## TiCu$_3$LiS$_4$ (space group P$\bar{4}$3m), geometry optimized with r2SCAN
DFT-HSE06 results
computed least direct gap: 3.03 eV

## NbS2Cl2 (space group C2/m), on the r2SCAN+rVV10 structure
evGW0 results
computed least direct gap: 3.03 eV

## Ba2B10O17 (space group P-1)
BEEF-vdW results
computed least direct gap: 5.96 eV

## Ta$_2$K$_3$AsS$_{11}$ (space group Cc), geometry optimized with r2SCAN
G0W0 from HSE06 results
computed least direct gap: 3.64 eV
experimental value: optical gap 2.21 eV (powder, electronic absorption spectroscopy)

## LBO (LiB$_3$O$_5$), geometry optimized with r2SCAN
LC-ωPBE results
computed least direct gap: 14.09 eV
experimental value: band gap 7.75 eV (298 K, direct)

## Pb$_2$O$_3$ (space group P2$_1$/c), geometry optimized with r2SCAN
G0W0 from PBE results
computed least direct gap: 2.10 eV

## Ga$_2$SrO$_4$ (space group P2$_1$/c)
r2SCANh results
computed least direct gap: 4.75 eV

## orthorhombic NaBF$_4$
r2SCAN+rVV10 results
computed least direct gap: 9.43 eV